Simulation summary

Zr3SnN (Cmcm), O-for-N substitution (O_{N}), 1-in-6 replacement by WC => electronic DOS in a window of about ±0.4 eV centered on the Fermi energy 0.521 states/eV per atom
La2RuNi3As4 (C222), Ga substituting for As (site 2 of 3), 1 in 12 by r2SCAN => electronic DOS in a window of about ±0.4 eV centered on the Fermi energy 0.559 states/eV per atom
NiSiGe (P4/mmm) by r2SCAN => electronic DOS in a window of about ±0.4 eV centered on the Fermi energy 0.292 states/eV per atom
ZrSi2-type HfSi2, Ga-for-Si substitution (Ga_{Si}) (next to 6 Hf and 2 Si), 12.5% Ga doping by PBEsol => electronic DOS in a window of about ±0.4 eV centered on the Fermi energy 0.183 states/eV per atom
Mg4Sc5Au (P4/mmm), neutral Au vacancy defect (Vac_{Au}), 40-atom supercell by optB88-vdW => electronic DOS in a window of about ±0.4 eV centered on the Fermi energy 1.126 states/eV per atom
TiMo3N4 (P63/mmc) by MVS => electronic DOS in a window of about ±0.4 eV centered on the Fermi energy 0.448 states/eV per atom
CaLa2Zn3 (P4/mmm) by PBEsol => electronic DOS in a window of about ±0.4 eV centered on the Fermi energy 0.812 states/eV per atom, Voigt–Reuss–Hill shear modulus 26.10 GPa, Hill Young's modulus E_H 65.72 GPa, second-order elastic constant C11 65.82 GPa, second-order elastic constant C12 37.36 GPa, second-order elastic constant C13 32.91 GPa
NaCl-type NpS by HSE06 => electronic DOS in a window of about ±0.4 eV centered on the Fermi energy 0.896 states/eV per atom, spin polarization around the Fermi energy 47.97 %, maximum local spin moment 3.304 μ_B; vs experiment: ordered moment = 0.9 μB (NaCl type, for Np)
W8Cr (I4/mmm), neutral Cr on the W site (Cr_{W}) (14-fold site), 27-atom supercell by HISS => electronic DOS in a window of about ±0.4 eV centered on the Fermi energy 0.321 states/eV per atom
Sr2Ag4Zn3In (P-4m2) by HSE06 => electronic DOS in a window of about ±0.4 eV centered on the Fermi energy 0.401 states/eV per atom
YRuGa5 (P4/mmm), Ag-for-Ru substitution (Ag_{Ru}), 1-in-4 replacement by optB88-vdW => electronic DOS in a window of about ±0.4 eV centered on the Fermi energy 0.339 states/eV per atom
Y2IrRh3Ge4 (P-4m2), neutral Y vacancy, 30-atom cell by r2SCAN => electronic DOS in a window of about ±0.4 eV centered on the Fermi energy 0.414 states/eV per atom
W5MoIr5Cu (Pm), Ta-for-W substitution (Ta_{W}) (site 5 of 5), 1-in-10 replacement by HSE06 => electronic DOS in a window of about ±0.4 eV centered on the Fermi energy 0.461 states/eV per atom
Sn2TiTe6 (P-31m) by HSE06 => electronic DOS in a window of about ±0.4 eV centered on the Fermi energy 0.613 states/eV per atom
Li2CaAg2As2 (R-3m), neutral As on the Ag site (As_{Ag}), 28-atom supercell by MS-B86bl => electronic DOS in a window of about ±0.4 eV centered on the Fermi energy 0.110 states/eV per atom
CrCo8 (I4/mmm) by PBEsol (remark: doubtful) => electronic DOS in a window of about ±0.4 eV centered on the Fermi energy 1.265 states/eV per atom, spin polarization around the Fermi energy -45.01 %, maximum local spin moment 1.610 μ_B